DFT results

| formula | symmetry | system | functional | remark | lowest principal value of the elastic dipole (positive if it expands the crystal) (charge 0) [eV] | middle principal value of the elastic dipole (positive if it expands the crystal) (charge 0) [eV] | highest principal value of the elastic dipole (positive if it expands the crystal) (charge 0) [eV] |
|---|---|---|---|---|---|---|---|
| θ-Al2O3 | C2/m | F on O's site next to N on O's site, in its lowest form at each charge | DFT (r2SCAN) | not checked against measurements | 4.1 | 5.4 | 6.3 |